Calculated properties

## CrNbC2 (P4/mmm)
revPBE results
ΔEf: -0.18 eV/atom

## rock-salt HfN (Fm-3m)
DFT-PBE results
single-crystal elastic constant C44: 115.6 GPa
νH: 0.260
longitudinal wave velocity of the polycrystalline aggregate: 5.909 km s⁻¹
transverse wave speed cT in a polycrystalline solid: 3.366 km s⁻¹
θD from elastic constants: 490.4 K
experimental value: C44 = 150 GPa (rock salt), Poisson's ratio = 0.25 (cubic), Debye temperature = 291 K (NaCl type, 298 K, diffraction, X-ray Debye-Waller factors)